Simulation summary

Q: What does r2SCAN give for AuCuPdMg (F-43m)?
A: The unscreened plasma energy of the conduction electrons is 7.95 eV, the −Re(ε)/Im(ε) at a wavelength of 633 nm is 1.2, the solar absorptivity of the opaque material is 23 %, the visible light transmittance of a 10 nm film is 44 % and the mean imaginary dielectric constant ε₂ due to interband transitions at wavelengths of 800 to 2500 nm is 7.8.

Q: What does r2SCAN give for LaAg4ZnAl2 (R-3m)?
A: The unscreened plasma energy of the conduction electrons is 5.12 eV, the minimum unscreened ħω_p over polarizations is 3.55 eV, the lowest bulk plasmon energy is 11.54 eV, the −Re(ε)/Im(ε) at a wavelength of 633 nm is 0.50, the solar absorptivity of the opaque material is 32 % and the visible light transmittance of a 10 nm film is 30 %.

Task: estimate the r2SCAN result for Cu3Mg2Sc3 (Immm).
Answer: unscreened plasma energy of the conduction electrons 4.55 eV, minimum unscreened ħω_p over polarizations 4.29 eV, lowest bulk plasmon energy 12.53 eV, −Re(ε)/Im(ε) at a wavelength of 633 nm 0.62, solar absorptivity of the opaque material 38 % and visible light transmittance of a 10 nm film 39 %

Task: estimate the r2SCAN result for MoIn2BiO8 (Cmmm).
Answer: unscreened plasma energy of the conduction electrons 2.88 eV, minimum unscreened ħω_p over polarizations 0.11 eV, lowest bulk plasmon energy 1.35 eV, interband transition threshold 1.50 eV, transparency window width above the plasmon energy 0.15 eV and solar absorptivity of the opaque material 72 %

Task: estimate the r2SCAN result for Rh4Y3La (R-3m).
Answer: unscreened plasma energy of the conduction electrons 4.01 eV, minimum unscreened ħω_p over polarizations 3.91 eV, lowest bulk plasmon energy 11.21 eV, −Re(ε)/Im(ε) at a wavelength of 633 nm 0.29, solar absorptivity of the opaque material 42 % and visible light transmittance of a 10 nm film 41 %

Task: estimate the r2SCAN result for Pt3MgSr2Sb4 (P-4m2).
Answer: unscreened plasma energy of the conduction electrons 3.75 eV, minimum unscreened ħω_p over polarizations 2.66 eV, lowest bulk plasmon energy 13.75 eV, solar absorptivity of the opaque material 49 %, visible light transmittance of a 10 nm film 43 % and width of the hyperbolic frequency range 0.00 eV

Task: estimate the r2SCAN result for SnAg2AsS4 (P1).
Answer: unscreened plasma energy of the conduction electrons 2.13 eV, minimum unscreened ħω_p over polarizations 1.55 eV, lowest bulk plasmon energy 17.20 eV, solar absorptivity of the opaque material 66 %, visible light transmittance of a 10 nm film 41 % and width of the hyperbolic frequency range 0.00 eV

Q: What does r2SCAN give for Zr2V3Si (P63/mmc)?
A: The unscreened plasma energy of the conduction electrons is 2.30 eV, the lowest bulk plasmon energy is 18.06 eV, the −Re(ε)/Im(ε) at a wavelength of 633 nm is 0.07, the solar absorptivity of the opaque material is 40 %, the visible light transmittance of a 10 nm film is 22 % and the mean imaginary dielectric constant ε₂ due to interband transitions at wavelengths of 800 to 2500 nm is 52.

Q: What does r2SCAN give for PdIr3 (I4/mmm)?
A: The unscreened plasma energy of the conduction electrons is 6.95 eV, the minimum unscreened ħω_p over polarizations is 5.06 eV, the −Re(ε)/Im(ε) at a wavelength of 633 nm is 0.82, the solar absorptivity of the opaque material is 20 %, the visible light transmittance of a 10 nm film is 9 % and the width of the hyperbolic frequency range is 0.00 eV.

Q: What does r2SCAN give for Ga3CuZr2 (P63/mmc)?
A: The unscreened plasma energy of the conduction electrons is 3.15 eV, the minimum unscreened ħω_p over polarizations is 2.87 eV, the lowest bulk plasmon energy is 16.33 eV, the solar absorptivity of the opaque material is 46 %, the visible light transmittance of a 10 nm film is 20 % and the width of the hyperbolic frequency range is 0.00 eV.

Task: estimate the r2SCAN result for LuTc2 (P63/mmc).
Answer: unscreened plasma energy of the conduction electrons 4.27 eV, lowest bulk plasmon energy 10.26 eV, −Re(ε)/Im(ε) at a wavelength of 633 nm 0.32, solar absorptivity of the opaque material 33 %, visible light transmittance of a 10 nm film 16 % and width of the hyperbolic frequency range 0.00 eV

Task: estimate the r2SCAN result for Rh2FeV (P4/mmm).
Answer: unscreened plasma energy of the conduction electrons 5.18 eV, minimum unscreened ħω_p over polarizations 4.93 eV, lowest bulk plasmon energy 10.43 eV, solar absorptivity of the opaque material 36 %, visible light transmittance of a 10 nm film 8 % and width of the hyperbolic frequency range 0.00 eV